Simulation summary

Ru(CO)₄ adsorbed on H-precovered Ru(0001) with 3.9 H atoms per nm², 1.02 nm² cell | rev-vdW-DF2 (remark: a ligand is bound by another atom than usual; an adsorbed state may be short-lived; the search may have missed a lower arrangement of the layer) | net Bader charge on the adsorbate: -1.27 e | work function change on adsorption: 0.56 eV | highest harmonic wavenumber of the adsorbate: 2009 cm-1
SiH4 adsorbed on hydroxylated monoclinic HfO2(-111), with 2.3 terminal OH and 2.3 bridging OH per nm², coverage 0.76 per nm², intact | r2SCAN+rVV10 | net Bader charge on the adsorbate: 0.19 e | vacuum level shift on adsorption: 0.12 eV
PH₃ on mono-Cl-terminated Si(100)-(2×1), both dimer atoms carrying one Cl each, coverage 0.85 per nm², intact | r2SCAN+rVV10 | net Bader charge on the adsorbate: 0.01 e | vacuum level shift on adsorption: 0.01 eV
CH₃OH/Mo(110) with 1.7 preadsorbed C6H5C2H5 per nm², 1.75 nm² cell, PhEt: ethylbenzene | rev-vdW-DF2 (remark: the search may have missed a lower arrangement of the layer) | net Bader charge on the adsorbate: -0.07 e | work function change on adsorption: -0.18 eV | highest harmonic wavenumber of the adsorbate: 3371 cm-1
PH₃/α-quartz SiO₂(0001) (bare, Si–O–Si-terminated), coverage 0.70 per nm², intact | r2SCAN+rVV10 | net Bader charge on the adsorbate: 0.01 e | vacuum level shift on adsorption: -0.01 eV
(3-aminopropyl)triethoxysilane adsorbed on amorphous Si3N4 with 4.3 NH2 and 4.3 NH per nm², coverage 0.43 per nm², intact | r2SCAN+rVV10 (remark: one small patch, and a learned potential made the glass; the surface is metastable, as it has a lower form; a bond of the surface opens) | net Bader charge on the adsorbate: -0.01 e | vacuum level shift on adsorption: -0.20 eV
tBuNH2 adsorbed on amorphous Al2O3 with 7.2 OH per nm², coverage 0.90 per nm², intact | r2SCAN+rVV10 (remark: one small patch, and a learned potential made the glass; the surface is metastable, as it has a lower form) | net Bader charge on the adsorbate: 0.03 e | vacuum level shift on adsorption: -0.83 eV
Pt(MeCp)Me3 adsorbed on bare TiN(111), ending in Ti, coverage 1.08 per nm², intact | r2SCAN+rVV10 (remark: partly dissociated, with a bond stretched by over 18%; the slab's magnetism is unchecked; the slab's magnetism is probably much exaggerated; at best metastable, as a reacted form is lower in r2SCAN+rVV10) | net Bader charge on the adsorbate: -1.89 e | work function change on adsorption: -0.82 eV | magnitude of the adsorbate's Hirshfeld spin moment: 0.13 μB